Calculated properties

[DD-PBE0 on HSE06 geometries] cubic diamond (C), point defect In_C, charge +1, spin 1, about C3v symmetry, nucleus: C with 4 C at 1.48 to 1.56 Å, 1.48 Å from the atom with the most spin, mean of 3 alike: isotropic ¹³C hyperfine coupling a = -6.88 MHz, axial ¹³C hyperfine coupling b (A∥ = a + 2b) = 1.11 MHz, net spin on the atom (in its Voronoi cell) = 0.005 electrons
[TASK on r²SCAN geometries] As-doped ZnSe (F-43m, 6.25% of Se sites substituted, 1.4×10²¹ cm⁻³), non-SOC calculation, ordered array of neutral impurities, host at its undoped r2SCAN lattice constants (remark: the same calculation in HSE06 missed its lab check; the mass is rough, as the band is strongly mixed): optical effective mass of the holes = 0.704 m_e, unscreened plasma energy = 1.64 eV
[PBEsol on r²SCAN geometries] TiN (space group Fm-3m, cubic), point defect Ir_N, chemical potentials bounded by the elemental phases or spontaneous vacancy formation, competing compounds not considered (remark: not checked against measurements): solution energy (Ti-rich, Ir from bulk Ir) = 5.19 eV, solution energy (N-rich, Ir from bulk Ir) = 7.73 eV
[r²SCAN + one-dimensional multiphonon theory with HSE06 coupling] cubic Y2O3, point defect Si_Y, Y site in a shell of 6 O, mean radius 2.28 Å, charge states -1 and -2 with net moments of 0 μB and 1 μB respectively, the -1 state being metastable (remark: it has rearranged away from the named sites; other routes probably dominate; such values missed their lab check badly, and real capture can be far faster): direct multiphonon capture cross-section at 300 K (electron capture at charge -1) = 3.2e-19 cm²
[r²SCAN+rVV10] Au/2H-WSe2 (adatom on a free-standing monolayer, εxx = εyy = +4%) (remark: not checked against measurements): formation energy when neutral (from fcc Au) = 2.84 eV
[rev-vdW-DF2//r²SCAN+rVV10] α-cristobalite SiO2(101) terminated by 4.9 non-geminal single silanol groups per nm², reaction O-Ta(NMe2)4* + NH3 → O-Ta(NH2)(NMe2)3* + HNMe2 (co-reactant's ligand exchange; following O-H* + Ta(NMe2)5 → O-Ta(NMe2)4* + HNMe2; the grafted Ta is bonded to one O of the surface), lateral cell area of 1.63 nm² (remark: not checked against measurements): adsorption energy before reaction (negative if bound) = -0.48 eV, reaction energy (from the separated reactants to the separated products) = 0.26 eV, reaction energy (from the separated reactants to the separated products, at the best site found) = -0.10 eV, reaction energy (from the separated reactants to the adsorbed products, before desorption) = -0.51 eV, desorption energy of the gaseous product = 0.77 eV
[r²SCAN with HSE06 band edges] HfZrO4 (space group P21, monoclinic), point defect As_i, ordered phase of the alloy, optimal growth conditions for incorporation, As chemical potential 0 eV relative to its elemental reference (remark: a lower state may be missing; not checked against measurements): formation energy with Fermi level at valence band top (charge +4) = -3.56 eV, formation energy with Fermi level at valence band top (charge +3) = -2.29 eV
[ωB97M-V/SMD//B3LYP-D4] aqueous reaction with reactants HBr and Cd(OH)(SeH)(H2O)2 and products CdBr(OH)(H2O)2 and SeH2, undissociated solutes at 1 mol L⁻¹ in pure water, no explicit solvent molecules (remark: checked against only a few measurements): Gibbs energy of reaction at 25 °C = -48.2 kJ/mol, electronic energy of reaction = -48.5 kJ/mol
[HSE06 on r²SCAN geometries] In-Zn-O in the amorphous phase (In:Zn at. ratio 2:1), Zn atom (bonded to 5 O; 3.87 Å from the defect) at two interstitial H from a split H2 (charge 0; as one H on metal and a hydroxyl; the metals nearest to either H are Zn at 1.6 Å, Zn at 2.4 Å, In at 2.5 Å, Zn at 2.6 Å and In at 2.7 Å) (remark: such values missed their lab check; a learned potential made the glass): quadrupole coupling C_Q of ⁶⁷Zn = 16.3 MHz
[DD-PBE0 on HSE06 geometries] α-Al2O3 (space group R-3c, rhombohedral), nearest-neighbor Y_Al–Zn_Al pair, charge 0, spin 1/2, about C1 symmetry, nucleus: Al with 6 O at 1.84 to 1.98 Å, 1.87 Å from the atom with the most spin: quadrupole coupling eQVzz/h of ²⁷Al = -2.07 MHz, net spin on the atom (in its Voronoi cell) = -0.007 electrons
[HSE06] nitrogen vacancy with an added fluorine atom near the interface of Si3N4 deposited on the polar faces of GaN, Ga-face (0001) GaN/a-Si3N4 interface 1, 3.4 Å into the Si3N4 (remark: one site in one model; not checked against measurements): binding energy (positive if bound) relative to a free F atom (charge 0 before and after) = 5.45 eV, binding energy (positive if bound) relative to a free F atom (Fermi level at the VBM of GaN) = 6.83 eV, binding energy (positive if bound) relative to a free F atom (Fermi level at mid-gap of GaN) = 5.22 eV, binding energy (positive if bound) relative to a free F atom (Fermi level at the CBM of GaN) = 5.37 eV
[r²SCAN-D4//rev-vdW-DF2] solid Fe(C8H13O3)3 (C8H13O3 has SMILES CC([O-])=CC(=O)OC(C)(C)C), molecular solid crystallizing in P21/c, primitive cell containing 4 formula units (remark: the same calculation in rev-vdW-DF2 missed its lab check on differences between like compounds): static sublimation energy (no vibrations) = 144.2 kJ/mol, sublimation enthalpy at 298 K (estimated as the static energy minus 2RT) = 139.3 kJ/mol, D4 dispersion part of the static sublimation energy = 102.1 kJ/mol
[LAK on r²SCAN geometries] Ga-Zn-O in the amorphous phase (Ga:Zn at. ratio 1:1), Ga atom (bonded to 5 O; 2.66 Å from the defect) at interstitial H (charge -1; as a hydroxyl; nearest metals Zn at 2.4 Å, Zn at 2.5 Å, Ga at 2.6 Å, Ga at 2.7 Å and Zn at 2.7 Å) (remark: such values missed their lab check; a learned potential made the glass; metals trap two of the electrons; includes a lasting rearrangement of the glass): quadrupole coupling C_Q of ⁷¹Ga = 11.8 MHz
[RPBE] Ru (space group P63/mmc, hexagonal), ordered alloy with Re substituting for 1 of 16 Ru atoms, electrically neutral P-6m2 cell of Ru15Re, tensile test along [0001], fully relaxed apart from the imposed strain (remark: not checked against measurements; earlier instabilities weren't tested; the pure host has one before its peak; too small to tell from the k-mesh's error): change in the ideal tensile strength from the pure host's = 0.0 %
[r²SCAN] cubic BN (F-43m) with Se on 6.25% of the N sites (5.3×10²¹ cm⁻³), periodic array of neutral dopants, at the undoped r2SCAN lattice (remark: the same calculation in HSE06 missed its lab check): change from spin-orbit coupling in the optical effective mass (undoped host with as many electrons in rigid bands) = 0.0 %
[r²SCAN+rVV10] As2Se3 in non-crystalline form, reaction As-Se + HCl → As-Cl + H-Se of one molecule with one As-Se bond, product state for one 2.42 Å As–Se bond chosen for a low-energy transition state, attacked As bonded to 3 Se, leaving Se bonded to 2 As with a bond angle of 105° (remark: a learned potential made the glass; the attacked bond doesn't fully break): distance from the attacked As to the leaving Se = 2.63 Å, distance from the attacked As to the molecule's Cl = 2.52 Å, distance from the molecule's Cl to the transferred H = 3.23 Å, distance from the leaving Se to the transferred H = 1.49 Å
[DD-PBE0 on r²SCAN geometries] additional molybdenum atom in the amorphous Al3O3N matrix, charge state q = +1, electron chemical potential at midgap, average over the cells' most stable sites (remark: not checked against measurements; a learned potential made the glass): solution energy (against a free Mo atom) = -2.13 eV
[harmonic transition-state theory on r²SCAN+rVV10//rev-vdW-DF2] reaction Cu(CF3C(O)CC(CF3)O)(cod)* → Cu(cod)* + CF3C(O)CC(CF3)O* on Al/Cu-terminated θ-CuAl2(101), cod: 1,5-cyclooctadiene (remark: the same calculation in rev-vdW-DF2 missed its lab check on barriers; the saddle has no imaginary mode on a rigid slab): log10 of the forward rate constant in s⁻¹ (200 °C) = 9.8, log10 of the forward rate constant in s⁻¹ (300 °C) = 10.3, log10 of the forward rate constant in s⁻¹ (400 °C) = 10.6, log10 of the backward rate constant in s⁻¹ (300 °C, per site at unit coverages) = 1.0
[r²SCAN with a full core hole] amorphous InGaZnO4 (cooled at 270 K/ps), O atom (neighbours Ga at 1.82 Å (which has 4 O), Zn at 1.95 Å (4 O), In at 2.09 Å (3 O); 2.6 Å from the defect) at an O vacancy (charge 0; the missing O was bonded to 1 In and 3 Zn; nearest metals In at 1.4 Å, Zn at 1.7 Å, Zn at 2.1 Å, Zn at 2.4 Å and Ga at 3.7 Å), 1 eV broadening, energy scale calibrated to ZnO's measured peak (remark: such values missed their lab check; a learned potential made the glass): onset of the O K-edge absorption (where the cross-section reaches 0.25 Mb) = 531.84 eV, centroid of the O K-edge absorption (over 528 to 548 eV) = 538.66 eV, peak energy of the O K-edge absorption (1st of 2 peaks) = 535.0 eV, peak energy of the O K-edge absorption (2nd of 2 peaks) = 546.7 eV
[RPBE on r²SCAN+rVV10 geometries] orthorhombic (Pca2_1) Hf0.5Zr0.5O2(001) ferroelectric capacitor with N-terminated TiN(111) electrodes at zero bias, 8 cation planes thick, ordered alloy, rock-salt TiN strained to fit the film, abrupt single-domain model, polarization counted from cubic fluorite, with 1 O added for each outermost cation at its top interface, polarized toward the top interface (remark: not checked against measurements; an electrode reconstructed; an electrode reconstructed in the reference capacitor): shift of the top interface's electron barrier from the stoichiometric interface's = -1.86 eV
[HISS] V_O near the Al2O3/In0.5Ga0.5As(001) interface (As-terminated In0.5Ga0.5As), 1.3 Å into the amorphous Al2O3 from interface 2, the lower As-terminated (001) face of In0.5Ga0.5As against Al2O3, at a site bonded to 3 Al, Fermi level at the VBM of In0.5Ga0.5As, against O2 molecules (remark: one site in one model; includes a wider rearrangement of the stack; not checked against measurements): formation energy (charge +1) = 6.18 eV
[r²SCAN molecular dynamics] fluorinated monoclinic ZrO2(-111), with 18.0 F per nm², recoil ejection of ZrF from the surface, kick along the outward normal to the group ZrF as a whole, which has 3 Zr-O and 4 Zr-F bonds to the surface and whose Zr lies 1.80 Å below the highest atom, 1.33 nm² cell at 0 K, one trajectory after a recoil of 15.45 eV: gain in potential energy (at 98.34 fs) = 8.34 eV, gain in potential energy (at 119.46 fs) = 8.09 eV, gain in potential energy (at 143.12 fs) = 8.38 eV, gain in potential energy (at 166.72 fs) = 8.26 eV, gain in potential energy (at 194.8 fs) = 8.66 eV
[LAK on r²SCAN geometries] non-crystalline In–Ga–Zn oxide with [In]:[Ga]:[Zn] = 2:1:1, In atom (bonded to 5 O; to 4 O without the defect; 3.86 Å from the defect) at an O vacancy holding one H (charge +1; as H on metal; the missing O was bonded to 3 In; nearest metals In at 1.9 Å, In at 2.1 Å, In at 2.3 Å, In at 3.1 Å and Ga at 3.3 Å) (remark: such values missed their lab check, which had only other elements; a learned potential made the glass): quadrupole coupling C_Q of ¹¹⁵In = 138 MHz
[r²SCAN+rVV10] Sc2O3 in non-crystalline form, one Kr atom, energetically preferred site in one glass model, centered 2.29 Å from the nearest atom of the unperturbed network, closest approach Kr–Sc at 2.64 Å, guest at rest (remark: a learned potential made the glass; bonds of the glass change): harmonic wavenumber of the guest with the glass held still (highest mode) = 190 cm-1, harmonic wavenumber of the guest with the glass held still (2nd highest mode) = 150 cm-1, harmonic wavenumber of the guest with the glass held still (3rd highest mode) = 120 cm-1
[rev-vdW-DF2//r²SCAN+rVV10] otherwise H-saturated Si(110), reaction SiH4(g) → SiH3* + H* (dissociative adsorption) at two top atoms that face each other across a trough (bare Si and bare Si), lateral cell area of 1.25 nm² (remark: not checked against measurements): adsorption energy before reaction (negative if bound) = -0.18 eV, reaction energy (from the separated reactants to the product) = -2.34 eV
[r²SCAN] wurtzite ZnO (space group P63mc), S on O's site next to S on O's site, in its lowest form at each charge (remark: the pair may not be bound; not checked against measurements): relaxation volume (charge 0) = 23.7 Å³, slope of the formation energy with tensile biaxial strain in the (001) plane (charge 0) = -206 meV/%, slope of the formation energy with tensile strain under uniaxial stress along [100] (charge 0) = -54 meV/%
[r²SCAN] InN (space group P6_3mc) doped with 4.5×10²⁰ cm⁻³ of Te replacing 1.39% of the N atoms, non-SOC calculation, ordered array of neutral impurities, host at its undoped r2SCAN lattice constants (remark: not checked against measurements): number of free electrons per dopant = 1
[HISS] Sb on Si's site near the interface of SiO2 on Si3N4, 1.3 Å into the amorphous SiO2 from interface 2, at a site bonded to 1 N + 3 O, Fermi level at the VBM of amorphous Si3N4, against rhombohedral Sb and Si (remark: one site in one model; not checked against measurements): formation energy (charge +1) = 4.98 eV, formation energy (charge 0) = 5.72 eV, formation energy (charge -1) = 7.23 eV
[HSE06] wurtzite GaN (space group P63mc, hexagonal), nearest-neighbor Ca_Ga–Mg_Ga pair, charge -1, spin 1/2, about Cs symmetry, nucleus: Ca with 4 N at 2.21 to 2.26 Å, part of the defect, 2.23 Å from the atom with the most spin (remark: the isotropic part lacks core polarization): principal ⁴³Ca hyperfine value (smallest in size) = -15.2 MHz, principal ⁴³Ca hyperfine value (middle in size) = -15.3 MHz, principal ⁴³Ca hyperfine value (largest in size) = -37.4 MHz
[ωB97X-D3(BJ)] transition state of the gas-phase oxidative addition IrCp + CH3OH → IrH(CH3O)Cp, reaction path with 2S+1 = 1: magnitude of the imaginary frequency = 1160 cm-1, total Hirshfeld charge on the first reactant's atoms = 0.01 e
[r²SCAN molecular dynamics] amino-functionalized m-HfO2(001) with bridging NH2 at 3.8 per nm² and bridging OH at 3.8 per nm², one impact of a neutral 25 eV Ar atom, incident along the normal, aimed at a point 0.1 Å from the highest Hf atom, on a line that passes 1.90 Å from H 1.2 Å above the top and 1.82 Å from N 0.4 Å above the top, slab at 0 K, at the moment of the greatest force on the projectile (remark: one trajectory, not a mean): force on the projectile = 62.7 eV/Å, distance from the projectile to the nearest Hf atom = 1.62 Å, depth of the projectile (below the host's highest atom, negative above it) = -0.61 Å, kinetic energy of the projectile = 2.40 eV
[transition-state theory on r²SCAN+rVV10] hydroxylated hexagonal La2O3(0001) (10.0 OH nm⁻²), reaction O-Zr(C5H5)(NMe2)2* + H2O → O-Zr(C5H5)(NMe2)(OH)* + HNMe2 (co-reactant's ligand exchange; following O-H* + ZrCp(NMe2)3 → O-Zr(C5H5)(NMe2)2* + HNMe2; the grafted Zr is bonded to one O and one OH of the surface), lateral cell area of 1.20 nm² (remark: this method missed its lab check on barriers; the barrier may be largely the molecule's release from another site): log10 of the rate constant of crossing the barrier in s⁻¹ (from the adsorbed state, 100 °C) = 8.8, log10 of the rate constant of crossing the barrier in s⁻¹ (from the adsorbed state, 200 °C) = 9.8, log10 of the rate constant of crossing the barrier in s⁻¹ (from the adsorbed state, 300 °C) = 10.4, log10 of the rate constant of crossing the barrier in s⁻¹ (from the adsorbed state, 400 °C) = 10.9